We ran r2SCAN+rVV10 on Pm3S4 (I-43d) (spin-restricted) and found that its formation energy is -2.39 eV/atom.